DFT results

Within r²SCAN, SrPd₃Se₄ [No. 223] is found to have an elastic modulus c11 of 124 GPa, an elastic modulus c12 of 63.9 GPa and an elastic modulus c44 of 27.0 GPa.
Within r²SCAN+rVV10, Ag₂CdP₂S₆ [No. 15] is found to have an elastic modulus c11 of 103 GPa, an elastic modulus c12 of 49.2 GPa, an elastic modulus c13 of 16.2 GPa, an elastic modulus c22 of 110 GPa, an elastic modulus c23 of 16.6 GPa and an elastic modulus c33 of 42.3 GPa.
LaGaSe₂ [No. 6] was studied in r²SCAN+rVV10, where its elastic modulus c11 equals 102 GPa, its elastic modulus c12 equals 47.4 GPa, its elastic modulus c13 equals 38.6 GPa, its elastic modulus c22 equals 103 GPa, its elastic modulus c23 equals 38.9 GPa and its elastic modulus c33 equals 138 GPa.
Within r²SCAN, Ca₅AuZn₂ [No. 140] is found to have an elastic modulus c11 of 53.0 GPa, an elastic modulus c12 of 21.5 GPa, an elastic modulus c13 of 29.1 GPa, an elastic modulus c33 of 41.0 GPa, an elastic modulus c44 of 15.4 GPa and an elastic modulus c66 of 15.9 GPa.
BaCaAuSb [No. 216] was studied in r²SCAN+rVV10, where its elastic modulus c11 equals 83.8 GPa, its elastic modulus c12 equals 21.6 GPa and its elastic modulus c44 equals 7.9 GPa.
Within r²SCAN, BaNiIrZn [No. 160] is found to have an elastic modulus c11 of 182 GPa, an elastic modulus c12 of 86.8 GPa, an elastic modulus c13 of 26.9 GPa, an elastic modulus c33 of 113 GPa, an elastic modulus c44 of 7.5 GPa and an elastic modulus c14 of 6.8 GPa.
Within r²SCAN, La₃Ge₂Si₂ [No. 12] is found to have an elastic modulus c44 of 68.3 GPa, an elastic modulus c55 of 37.3 GPa, an elastic modulus c66 of 33.9 GPa, an elastic modulus c15 of 10.3 GPa, an elastic modulus c25 of -6.3 GPa and an elastic modulus c35 of 9.0 GPa.
Within r²SCAN+rVV10, C₁₀H₄F₂ [No. 14] is found to have an elastic modulus c46 of 1.6 GPa.
Tl3TaSe3S [R3m] was studied in r²SCAN+rVV10, where its elastic modulus c11 equals 37.5 GPa, its elastic modulus c12 equals 19.4 GPa, its elastic modulus c13 equals 21.1 GPa, its elastic modulus c33 equals 38.4 GPa, its elastic modulus c44 equals 12.6 GPa and its elastic modulus c14 equals -7.6 GPa.
Sr₅Ca₅Mg₂ [No. 12] was studied in r²SCAN, where its elastic modulus c11 equals 22.0 GPa, its elastic modulus c12 equals 7.2 GPa, its elastic modulus c13 equals 15.5 GPa, its elastic modulus c22 equals 27.9 GPa, its elastic modulus c23 equals 14.2 GPa and its elastic modulus c33 equals 19.3 GPa.
Sr₂AgIrO₆ [No. 2] was studied in r²SCAN, where its elastic modulus c45 equals -4.8 GPa, its elastic modulus c46 equals 3.6 GPa and its elastic modulus c56 equals -6.1 GPa.
Ga3AsTe3 [Cm] was studied in r²SCAN+rVV10, where its elastic modulus c44 equals 30.9 GPa, its elastic modulus c55 equals 26.4 GPa, its elastic modulus c66 equals 17.7 GPa, its elastic modulus c15 equals -2.8 GPa, its elastic modulus c25 equals 5.4 GPa and its elastic modulus c35 equals -10.3 GPa.
Within r²SCAN, MnAu₂Zn₈ [No. 71] is found to have an elastic modulus c44 of 61.8 GPa, an elastic modulus c55 of 60.9 GPa and an elastic modulus c66 of 4.6 GPa.
Within r²SCAN+U, ScCrO3 [P213] is found to have an elastic modulus c11 of 315 GPa, an elastic modulus c12 of 146 GPa and an elastic modulus c44 of 113 GPa.
Within r²SCAN, ZrTiSi [No. 139] is found to have an elastic modulus c11 of 186 GPa, an elastic modulus c12 of 132 GPa, an elastic modulus c13 of 66.9 GPa, an elastic modulus c33 of 307 GPa, an elastic modulus c44 of 91.8 GPa and an elastic modulus c66 of 135 GPa.
MgCrO₄ [No. 63] was studied in r²SCAN, where its elastic modulus c11 equals 212 GPa, its elastic modulus c12 equals 50.9 GPa, its elastic modulus c13 equals 51.1 GPa, its elastic modulus c22 equals 118 GPa, its elastic modulus c23 equals 27.6 GPa and its elastic modulus c33 equals 102 GPa.
CaCuAl2 [Cmcm] was studied in r²SCAN, where its elastic modulus c11 equals 142 GPa, its elastic modulus c12 equals 35.4 GPa, its elastic modulus c13 equals 52.1 GPa, its elastic modulus c22 equals 82.0 GPa, its elastic modulus c23 equals 13.6 GPa and its elastic modulus c33 equals 128 GPa.
Within r²SCAN, Ti₄FeN₂ [No. 63] is found to have an elastic modulus c44 of 127 GPa, an elastic modulus c55 of 148 GPa and an elastic modulus c66 of 158 GPa.
GeNb₃Te₆ [No. 62] was studied in r²SCAN+rVV10, where its elastic modulus c11 equals 131 GPa, its elastic modulus c12 equals 9.9 GPa, its elastic modulus c13 equals 31.9 GPa, its elastic modulus c22 equals 42.6 GPa, its elastic modulus c23 equals 10.9 GPa and its elastic modulus c33 equals 119 GPa.
Within r²SCAN, double perovskite Ba₂YOsO₆ is found to have an elastic modulus c11 of 311 GPa, an elastic modulus c12 of 74.2 GPa and an elastic modulus c44 of 67.7 GPa.
Within r²SCAN, BaMoN3 [C2/m] is found to have an elastic modulus c46 of 24.9 GPa.
Cs₂Rb₂CdP₂ [No. 166] was studied in r²SCAN+rVV10, where its elastic modulus c11 equals 25.6 GPa, its elastic modulus c12 equals 10.7 GPa, its elastic modulus c13 equals 9.1 GPa, its elastic modulus c33 equals 35.8 GPa, its elastic modulus c44 equals 4.0 GPa and its elastic modulus c14 equals -1.3 GPa.
Within r²SCAN+rVV10, C4H14Cl2N2O [C2/c] (remark: elastically unstable) is found to have an elastic modulus c46 of 3.1 GPa.
Within r²SCAN, IrSi₃P₃ [No. 1] is found to have an elastic modulus c11 of 244 GPa, an elastic modulus c12 of 96.6 GPa, an elastic modulus c13 of 94.0 GPa, an elastic modulus c22 of 248 GPa, an elastic modulus c23 of 87.6 GPa and an elastic modulus c33 of 262 GPa.